First-principles data

monoclinic CaZrGeO5 [C2/c], ε_biax = -0.8% in the (001) plane | r2SCAN | lowest optical phonon at the zone centre (negative if imaginary) -43.57 cm⁻¹ | mean electronic relative permittivity 3.626 | long-wavelength refractive index (mean over directions) 1.904